First-principles data

## Pm-3m RbHgF3(100) on Cmcm CsCuO(100)
r2SCAN+rVV10 results
interface separation energy: 1.05 J/m2
minimum interfacial distance: 2.17 Å
interface dipole (ID): 1.16 eV

## P-3m1 SrZn2As2(10-11) on P-62m SrP(10-10)
r2SCAN+rVV10 results
interface separation energy: 1.12 J/m2
minimum interfacial distance: 2.96 Å
interface dipole (ID): 0.562 eV